DFT results

* glassy CaMgSi2O6, reaction Mg-O + HF → Mg-F + H-O of one molecule with one Mg-O bond, at a representative 2.14 Å Mg–O bond, with the attacked Mg coordinated by 4 O, and the leaving O by 1 Si and 3 Mg at 88°, 116° and 133° to that bond: PBE0-D3(BJ) on r2SCAN+rVV10 geometries (remark: a learned potential made the glass) calculated Γ-point band gap of the cell before the molecule is introduced 6.59 eV
* amorphous InGaO_x (In/Ga = 1/5), In atom (bonded to 6 O; 2.93 Å from the defect) at interstitial H (charge +1; as a hydroxyl; nearest metals Ga at 2.3 Å, In at 2.6 Å, Ga at 2.7 Å, In at 2.9 Å and In at 2.9 Å): LAK on r2SCAN geometries (remark: such values missed their lab check, which had only other elements; a learned potential made the glass) ¹¹⁵In quadrupolar coupling constant C_Q 102 MHz
* trigonal divanadium nitride (V2N) (space group P-31m), Cr dissolved, rich limits from the elemental reference phases or the onset of spontaneous vacancy formation, neglecting secondary compound phases: optB86b-vdW on r2SCAN geometries (remark: not checked against measurements) activation energy for interstitial diffusion at equilibrium under V-rich conditions, referenced to the most stable site 4.54 eV, activation energy for interstitial diffusion at equilibrium under N-rich conditions, referenced to the most stable site 6.18 eV
* H-terminated Si(100)-(2×1) (one H per dimer atom), Cl atom (in Cl4HMo; bonded to Mo; 2.3 Å above the adsorbate-free surface's top heavy atom; one of 3 alike) of reacted MoOCl4 (split into Cl4Mo (on H) and O (on Si)), 0.85 nm⁻² coverage: r2SCAN+rVV10 (remark: other products may be lower) bond distance R(Cl–Mo) 2.26 Å
* alpha-gallium(III) nitride, Ru-on-Ga substitution, charge -1, spin 2, about Cs symmetry, nucleus: N with 3 Ga at 1.90 Å and 1 Ru at 2.13 Å, 2.13 Å from the atom with the most spin: HSE06 hybrid DFT (remark: the ground state is unsure) atomic p spin population ρp (PAW sphere) 0.068 electrons
* short-circuited TaN(111)/Hf0.5Zr0.5O2(001)/TaN(111) capacitor with a polar Pca2_1 film and Ta-terminated electrodes, 8 cation planes thick, ordered alloy, rock-salt TaN strained to fit the film, abrupt single-domain model, polarization counted from cubic fluorite, with 1 O removed for each outermost cation at its top interface, polarized toward the top interface, planes counted from the interface that the polarization points away from: r2SCAN+rVV10 (remark: not checked against measurements; an electrode reconstructed) average Bader charge of the cations in cation plane 1 2.26 e, average Bader charge of the cations in cation plane 2 2.66 e, average Bader charge of the cations in cation plane 3 2.67 e, average Bader charge of the cations in cation plane 4 2.67 e, average Bader charge of the cations in cation plane 5 2.67 e, average Bader charge of the cations in cation plane 6 2.66 e
* amorphous GaZnO_x (Ga/Zn = 1/2), O atom (bonded to 1 Ga and 3 Zn at 1.92 to 2.03 Å), sample 5, generated by quenching, no defect introduced: r2SCAN with semicore states (remark: such values missed their lab check; a learned potential made the glass) ¹⁷O NMR quadrupolar coupling parameter C_Q 1.81 MHz
* amorphous In-Ga-Zn-O (In:Ga:Zn = 3:1:2), H atom (neighbours In at 1.89 Å (which has 4 O), In at 1.91 Å (5 O); nearest O at 2.33 and 2.35 Å) at an O vacancy with one H 3.6 Å away (charge 0; as H on metal; the missing O was bonded to 3 In and 1 Ga; the metals nearest to the vacant site are Zn at 1.7 Å, Ga at 1.8 Å, In at 2.5 Å, Zn at 2.9 Å and Zn at 3.5 Å): r2SCAN meta-GGA (remark: a learned potential made the glass; this form is never the stable one in HSE06) s-like net spin within the atom's PAW radius 0.008 electrons
* first transition state in the aqueous cleavage of the Sn-O bond of Sn(OH)3-OSn(OH)2CH3 (a cluster model of a tin-oxo resist) by H2O2 (keeping its O-O bond), 3 further explicit waters, etchant at 1 mol/L, a path on which the metal first binds the new group; at this point: Sn-O forms: B3LYP-D4/C-PCM abs(ν_imag) 72 1/cm
* a bilayer of α-In2Se3-type Al2Te3 (fourfold side up) on α-In2Se3-type Al2Te3 (fourfold side down) in AbBcA CaBbC stacking, sites lettered from the bottom, anions in capitals: HSE06 on r2SCAN+rVV10 geometries (remark: not checked against measurements) vacuum-aligned VBM (top-side vacuum, at fractional distance 0.30 from Γ to M) -4.559 eV, fraction of the VBM state localized on layer 1 from the bottom 50 %, fraction of the VBM state localized on layer 2 from the bottom 50 %, CBM at M vs. vacuum (top surface) -3.265 eV, contribution of layer 1 from the bottom to the conduction band minimum 50 %, contribution of layer 2 from the bottom to the conduction band minimum 50 %
* Re (space group P63/mmc), Nb migration by the vacancy mechanism, on Re's site, paired with a vacancy of Re: optB86b-vdW on r2SCAN geometries (remark: the same calculation in r2SCAN missed its lab check on differences between solutes) activation energy of diffusion with equilibrium vacancies 4.73 eV, diffusion activation energy at constant vacancy concentration 1.39 eV
* amorphous In-Zn oxide (In:Zn = 1:5), O atom (bonded to 4 Zn at 1.90 to 2.07 Å), defect-free, quenched sample 3: r2SCAN with semicore states (remark: such values missed their lab check; a learned potential made the glass) ¹⁷O NMR quadrupolar coupling parameter C_Q 1.46 MHz